{"compound": "Li₃AgBe₄P₄", "space_group": "#107", "system": "neutral Be-on-P antisite defect (site 3 of 3), 24-site supercell, all Δμ = 0 relative to the elemental phases", "method": "DFT-PBE", "energy of formation [eV]": 2.6}
{"compound": "Hf3ZrN4", "space_group": "I4/mmm", "system": "neutral N vacancy (next to 4 Hf and 2 Zr), 32-atom cell, from the pure elements", "method": "DFT-PBE", "energy of formation [eV]": 3.0}
{"compound": "MoGeSi", "space_group": "I4mm", "system": "neutral C interstitial, 27-atom cell, from the pure elements", "method": "DFT-PBE", "energy of formation [eV]": 3.7}
{"compound": "ScAu3", "space_group": "P63/mmc", "system": "neutral Au interstitial, 24-atom cell, Sc-rich", "method": "MS2", "remark": "doubtful: it includes the strain energy of another functional's geometry", "energy of formation [eV]": 2.3}
{"compound": "ordered LiCl₀.₇₅Br₀.₂₅", "space_group": "#166", "system": "neutral missing Li atom (next to 6 Cl), 32-site supercell, all Δμ = 0 relative to the elemental phases", "method": "DFT-PBE", "energy of formation [eV]": 4.0}
{"compound": "ordered Si₀.₅Ge₂.₅N₄", "space_group": "#6", "system": "neutral missing Ge atom (site 2 of 5), 28-site supercell, all Δμ = 0 relative to the elemental phases", "method": "DFT-PBEsol", "energy of formation [eV]": 9.4}
{"compound": "Pb₄SnS₂Te₃", "space_group": "#12", "system": "neutral S-on-Pb antisite defect (next to 6 Te), 30-site supercell, all Δμ = 0 relative to the elemental phases", "method": "PET-MAD-S 1.6 (machine-learned potential)", "energy of formation [eV]": 2.0}
{"compound": "anti-La2O3-type Mg₃Sb₂", "system": "neutral missing Sb atom, supercell of 45 atoms, under antimony-rich conditions", "method": "MACE-MPA-0 (machine-learned potential)", "energy of formation [eV]": 2.1}
{"compound": "ScVSi₂S₂", "space_group": "#99", "system": "neutral Si-on-vanadium antisite defect, 24-site supercell, all Δμ = 0 relative to the elemental phases", "method": "DFT-PBEsol", "remark": "doubtful: it includes the strain energy of another functional's geometry", "energy of formation [eV]": 2.2}
{"compound": "HfZr3O8", "space_group": "I-42m", "system": "neutral H interstitial, 24-atom cell, from the pure elements", "method": "DFT-PBEsol", "energy of formation [eV]": 2.6}
{"compound": "Ga₅AlP₃As₃", "space_group": "#1", "system": "neutral As-on-P antisite defect (site 1 of 3), 36-site supercell, all Δμ = 0 relative to the elemental phases", "method": "MACE-MPA-0 (machine-learned potential)", "energy of formation [eV]": 0.1}
{"compound": "briartite (Cu₂FeGeS₄)", "system": "neutral missing Ge atom, 32-site supercell, all Δμ = 0 relative to the elemental phases", "method": "DFT-r2SCAN", "remark": "not the ground state; doubtful: it includes the strain energy of another functional's geometry", "energy of formation [eV]": 2.4}